| compound | symmetry | case | theory | remark | result |
|---|---|---|---|---|---|
| pre-reaction complex of the gas-phase protonolysis Ta(N(CH₃)₂)5 + H₂O₂ → Ta(N(CH₃)₂)4(OOH) + HN(CH₃)₂ | - | multiplicity = 1 | r2SCAN-D4//ωB97X-D3(BJ) | not checked against measurements | relative enthalpy at 298 K (vs. separated reactants) -45.4 kJ/mol |
| cubic boron nitride | - | S-Si pair (S_N–Si_B), defect charge 0, Cs point symmetry | r²SCAN | may depend on the cell's size and k-points | length of the shortest Si–N bond at the defect center 1.646 Å; net integrated spin magnetization 0 Bohr magnetons |
| pristine RuAl(110) surface | - | etch step CH3F(g) → CH (on 2 Al and 2 Ru) + F (on 1 Al) + 2 H (each on 1 Al and 2 Ru) (CH3F breaking its C-F bond), 1.00 nm² supercell | r2SCAN+rVV10 | other bonds change too; r2SCAN+rVV10's magnetism here may be an artefact; the saddle may be that of another motion | Bader charge on the reacting C atom in the transition state 0.40 e; Bader charge on the reacting F atom in the transition state -0.68 e |
| Si-C bond scission of SiF₃-C₂H₅ by water in aqueous solution (cluster model of an as-made or plasma-exposed low-k film) | - | model with 3 extra explicit waters, reacting associatively in pure water | ωB97M-V/C-PCM//B3LYP-D4 | this method missed its lab check | ΔG‡(25 °C, largest rise from reactants or any earlier minimum) 156.5 kJ/mol; log10 k (Eyring, per bond, k in s⁻¹, 25 °C, pure water) -14.6 |
| surface reaction SiH₃CH₃* → SiH₂CH₃* + H* on the (110) face of CsCl-type RuSi with mixed Ru–Si termination and 8.2 preadsorbed CH₃ per nm² | - | supercell area of 0.97 nm² | rev-vdW-DF2 | this method missed its lab check on clean surfaces' barriers; the surface itself rearranges; the layer rearranges into a higher form than its reference, and a lower one may exist | reaction barrier measured from the adsorbed reactant 0.32 eV; transition-state energy relative to the separately adsorbed products 0.58 eV; E_a,app (from the gas-phase reactant) 0.00 eV; change in transition-state energy from the clean surface, with both energies relative to the gas 1.29 eV |
| β-Ga2O3 | C2/m | Ti on Ga's site next to a vacancy of Ga, charge +1, spin 1/2, on the Ga site with 4 O at a mean 1.84 Å and the Ga site with 4 O at a mean 1.84 Å, about C2 symmetry | r2SCAN on HSE06 geometries | the ground state is unsure; may be spin-contaminated | total net spin on gallium atoms -0.02 electrons; total net spin on oxygen atoms 0.99 electrons; total net spin on titanium atoms 0.02 electrons |
| ordered Mg₀.₇₅Cd₀.₂₅Te | P4̄3m, No. 215 | Cd-site vanadium, alloy with an ordered atomic arrangement | r2SCAN+rVV10 with HSE06 band edges | this method missed its lab check | maximum stable charge state 1 e; lowest stable net charge 0.00 e |
| amorphous Ga-Zn oxide (Ga:Zn = 1:1) | - | Ga atom (bonded to 4 O; 3.00 Å from the defect) at interstitial H (charge -1; as a hydroxyl; nearest metals Ga at 2.4 Å, Zn at 2.5 Å, Zn at 2.5 Å, Ga at 2.8 Å and Ga at 3.0 Å) | LAK on r2SCAN geometries | such values missed their lab check; a learned potential made the glass; metals trap two of the electrons | ⁷¹Ga quadrupole coupling C_Q (eQV_zz/h) -14.0 MHz |
| pentatitanium trisilicide (Ti₅Si₃) | P6₃/mcm, No. 193 | S trapped at a vacancy of Si, 9 Ti and 2 Si around S, counting Si vacancy formation relative to pure Si, S supplied by H₂S with loss of H₂ | PBEsol on rescaled r2SCAN geometries | not checked against measurements | solution energy E_sol excluding zero-point energy -0.70 eV; solution energy E_sol with r²SCAN ZPE -0.79 eV |
| sublimation 1/2 In2(C5H9O2)2(C4H9)4(s) → InC13H27O2(g) (C5H9O2 has SMILES [O-]CC1CCCO1, C4H9 has SMILES [CH2-]C(C)C) | - | molecular crystal, P1̄, Z = 1 per primitive cell, hypothetical packing taken from the Al analogue | r2SCAN+rVV10//rev-vdW-DF2 | the same calculation in rev-vdW-DF2 missed its lab check on differences between like compounds | static sublimation energy without vibrational contributions 174.6 kJ/mol; enthalpy change on sublimation at 298 K 169.9 kJ/mol |
| reaction Co(acac)2(g) + Si2H6(g) → CoSi2(s) + 2 CH3CCH(g) + 2 HCHO(g) + 2 CO(g) + 4 H2(g) | - | acac: acetylacetonate | RPBE//rev-vdW-DF2 | this method missed its lab check, putting depositions too far uphill | ZPE-uncorrected reaction energy (electronic energies only) 5.68 eV; reaction free energy at 200 °C with each gas at 1 bar -0.64 eV; reaction free energy at 300 °C with each gas at 1 bar -1.78 eV; reaction free energy at 400 °C with each gas at 1 bar -2.92 eV |
| CH₃F* → CH₃* + F* on Ir(100) | - | - | r2SCAN+rVV10//rev-vdW-DF2 | the same calculation in rev-vdW-DF2 missed its lab check | reaction barrier measured from the adsorbed reactant 1.37 eV; E_a,app (from the gas-phase reactant) 1.03 eV |
| rhodium metal (Rh) | Fm3̄m, No. 225 | Cu-O pair (Cu on Rh's site and interstitial O), supercell of 108 sites, d_pair = 1.84 Å, no host neighbors in common, CN(O–Rh) = 3 | r²SCAN | - | minimum O-Rh distance 1.92 Å |
| single Zr adatom at a square-microfacet (A-type) step on the Re(0001) surface | - | - | transition-state theory on RPBE with r2SCAN+rVV10's prefactor | the same calculation in r2SCAN+rVV10 missed its lab check on barriers; only a scale, as the barrier is under 3 kT | per-path rate constant for adatom hopping on the terrace at 250 °C 1.3e+11 s⁻¹; per-path rate constant for adatom hopping on the terrace at 400 °C 2.3e+11 s⁻¹ |
| TaN | P-62m | interstitial P, another low site, P takes a site of N and pushes that atom out, P next to 5 Ta and 3 N, host N displaced off the lattice sites, 0.19 Å from the nearest ideal N site | r²SCAN | rough, from a coarse k-mesh | Ω_rel 17.7 Å3 |
| Li and Ta co-doped wurtzite GaN (16.7% and 16.7% of cation sites, respectively) | - | cell and ions relaxed to zero stress, one Ga₃₂Li₈Ta₈N₄₈ SQS cell, single ferroelectric domain | PBEsol | the same calculation in r2SCAN+rVV10 missed its lab check; the gap is narrow, which makes responses unsure; functionals disagree widely | piezoelectric tensor component d33 9.3 pm/V; effective d33,f of a film clamped by its substrate, along c 6.18 pm/V |